First-principles data

Compound, Symmetry, System, Functional, Remark, E_form [eV]
tetragonal K4OBr2, I4/mmm, "neutral O vacancy, 35-atom simulation cell, with respect to the elemental phases", HSE06, doubtful: it includes the strain energy of another functional's geometry, 4.60
tetragonal TaIr3Al2, P4/mmm, "neutral Ta vacancy, 24-atom simulation cell, with respect to the elemental phases", MS-B86bl, doubtful: it includes the strain energy of another functional's geometry, 3.96
Ti4TaRu3Cu2, Cm, "neutral Ta-on-Ti antisite (site 4 of 4), 30-atom cell, from the pure elements", r2SCAN, -, 0.76
trigonal Zr4TiNbN6, P3m1, "neutral Ti vacancy, 48-atom simulation cell, with respect to the elemental phases", r2SCAN, -, 2.71
vacancy-ordered double perovskite cesium tellurium bromide, Fm-3m, "neutral Cs vacancy, 36-atom simulation cell, with respect to the elemental phases", LDA, doubtful: it includes the strain energy of another functional's geometry, 5.48
cubic Ti2MoCu, Fm-3m, "neutral antisite Mo on the Ti sublattice, 32-atom simulation cell, with respect to the elemental phases", r2SCAN+D3(BJ), -, 0.83
trigonal MgInVCl6, P312, "neutral vanadium interstitial, 27-atom simulation cell, with respect to the elemental phases", r2SCAN, doubtful: the reference from which the result counts may be unsound, -2.02
monoclinic Hg6SeTe5, P2, "neutral Te vacancy (site 1 of 3), 24-atom simulation cell, with respect to the elemental phases", MACE-MPA-0+D3(BJ) (machine-learned potential), -, 1.05
tetragonal CoNi2AgAl4, P4/mmm, "neutral antisite Al on the Co sublattice, 32-atom simulation cell, with respect to the elemental phases", PBEsol, -, 2.05
hexagonal TaNbInC, P-6m2, "neutral C vacancy, 32-atom simulation cell, with respect to the elemental phases", r2SCAN, -, 2.45
monoclinic SiSn, P2/m, "neutral Sn vacancy (next to 3 Si and 1 Sn), supercell of 24 atoms, under tin-rich conditions", N12, doubtful: it includes the strain energy of another functional's geometry, 1.01
CaRhSiN, P4/nmm, "neutral N-on-Si antisite, 32-atom cell, from the pure elements", r2SCAN, -, 3.64
tetragonal La14YAl, P4/mmm, "neutral La vacancy (site 1 of 5), 32-atom simulation cell, with respect to the elemental phases", rev-vdW-DF2, doubtful: it includes the strain energy of another functional's geometry, 1.75
Ti2WMoS8, Imm2, "neutral H interstitial, 24-atom cell, from the pure elements", optPBE-vdW, doubtful: it includes the strain energy of another functional's geometry, 0.19
hexagonal NbPdGe, P-62m, "neutral Nb vacancy, 27-atom simulation cell, with respect to the elemental phases", PBEsol, -, 1.27
tetragonal Zr2NbAu, P4/mmm, "neutral antisite Au on the Nb sublattice, 32-atom simulation cell, with respect to the elemental phases", BEEF-vdW, doubtful: it includes the strain energy of another functional's geometry, -0.55
monoclinic Mg2RhAl4Ge2, C2/m, "neutral Rh interstitial, 36-atom simulation cell, with respect to the elemental phases", PET-OMAD-S (machine-learned potential), -, -1.52
tetragonal LaYMn4Si4, P4/mmm, "neutral antisite Mn on the Si sublattice (4-fold site), 30-atom simulation cell, with respect to the elemental phases", r2SCAN, doubtful, 2.09
MnTiF6, R-3, "neutral Ti vacancy, 32-atom cell, from the pure elements", GAM, doubtful: it includes the strain energy of another functional's geometry, 13.35
monoclinic SrMg3SnN4, Cm, "neutral N vacancy (site 3 of 4), 27-atom simulation cell, with respect to the elemental phases", SevenNet-0 (machine-learned potential), -, 2.74
rhombohedral magnesium hafnate, R-3, "neutral antisite Mg on the Hf sublattice, 70-atom simulation cell, with respect to the elemental phases", HSE06, doubtful: it includes the strain energy of another functional's geometry, 8.88
tetragonal Zr2PtGa2, P4/mbm, "neutral interstitial H, 30-atom simulation cell, with respect to the elemental phases", MS1, doubtful: it includes the strain energy of another functional's geometry, -0.27
Pt5Al, P4/mmm, "neutral Al vacancy, 54-atom cell, Al-rich", mBEEF, doubtful: it includes the strain energy of another functional's geometry, 3.15
CaMgAu2, P4/mmm, "neutral Mg vacancy, 32-atom cell, from the pure elements", PET-MAD-S 1.6 (machine-learned potential), -, 1.61
trigonal Ti3CAsN, P-3m1, "neutral Ti vacancy (next to 3 C), 48-atom simulation cell, with respect to the elemental phases", HSE06, doubtful: it includes the strain energy of another functional's geometry, 5.39
tetragonal Y2NiAl8, P4/mmm, "neutral antisite Ni on the Al sublattice (site 3 of 3), 33-atom simulation cell, with respect to the elemental phases", BEEF-vdW, doubtful: it includes the strain energy of another functional's geometry, 0.18
monoclinic Ti2PtNiGe2, Pm, "neutral Pt vacancy (site 2 of 4), 48-atom simulation cell, with respect to the elemental phases", PET-OMAD-S (machine-learned potential), -, 2.65
LaYRu4, F-43m, "neutral Ru-on-Y antisite, 24-atom cell, from the pure elements", r2SCAN, -, 3.58
trigonal Ta3MoZn8, P3m1, "neutral Zn vacancy (site 3 of 4), 36-atom simulation cell, with respect to the elemental phases", BEEF-vdW, doubtful: it includes the strain energy of another functional's geometry, 1.42
tetragonal InAl3As2Sb2, P-4m2, "neutral antisite As on the Al sublattice (next to 2 As and 2 Sb), 32-atom simulation cell, with respect to the elemental phases", PET-MAD-S 1.6 (machine-learned potential), -, 1.79
monoclinic GaAl5P3As3, Pm, "neutral interstitial H, 24-atom simulation cell, with respect to the elemental phases", mBEEF, doubtful: it includes the strain energy of another functional's geometry, 1.96
cubic UAuCu4, F-43m, "neutral antisite Au on the U sublattice, 24-atom simulation cell, with respect to the elemental phases", r2SCAN, not the ground state; doubtful: it includes the strain energy of another functional's geometry, -1.26